With GGA-PBEsol, we obtain for the neutral point defect $\mathrm{La_{In}}$ (8-fold site) in In$_{3}$Zn$_{8}$La$_{3}$ (space group C2/m) (28-atom cell) an electronic DOS in a window of about ±0.4 eV centered on the Fermi energy of 0.566 states/eV per atom.